Calculated properties

formula; symmetry; theory; result
KAgF2; R-3m, No. 166; hybrid DFT (HSE06); heat of formation -1.9 eV per atom
LaSb2O4Br; P4/mmm, No. 123; hybrid DFT (HSE06); theoretical E_g^dir 2.554 eV
MgCdSnS3; P3m1; DFT (PBEsol); heat of formation -0.8 eV per atom
TaInO2; R-3m; MS-B86bl; average volume per atom 15 Å^3/atom